Simulation summary

step HCOOH* → HCOO* + H* on hfac-precovered Ir(211) (1.6 hfac/nm²), 1.82 nm² cell, hfac: hexafluoroacetylacetonate
functional: rev-vdW-DF2
remark: this method missed its lab check on clean surfaces' barriers; any barrier to entering the layer is left out
saddle-point energy with respect to the gaseous reactant: -1.06 eV

H2O* decomposition to OH* and H* on the (211) face of rhodium carrying 1.7 acetylacetonate groups per square nanometer, 1.78 nm² cell, acac: acetylacetonate
functional: rev-vdW-DF2
remark: this method missed its lab check on clean surfaces' barriers; any barrier to entering the layer is left out
saddle-point energy with respect to the gaseous reactant: 0.02 eV

dissociation of adsorbed CH3CH(CH3)OH into adsorbed CH3CH(CH2)OH and H on C2H5-precovered Ru(0001) (4.9 C2H5 per nm²), surface cell area 1.02 nm²
functional: rev-vdW-DF2
remark: this method missed its lab check on clean surfaces' barriers; the layer has a lower arrangement that the search missed; the search may have missed a lower arrangement of the layer; any barrier to entering the layer is left out
saddle-point energy with respect to the gaseous reactant: 0.30 eV

Al(CH3)3* dissociation into Al(CH3)2* and CH3* on Cl-precovered Mo(110) (5.3 Cl/nm²), surface cell area 1.12 nm²
functional: optB88-vdW//rev-vdW-DF2
remark: the same calculation in rev-vdW-DF2 missed its lab check on clean surfaces' barriers; the layer rearranges into a higher form than its reference, and a lower one may exist
saddle-point energy with respect to the gaseous reactant: -0.97 eV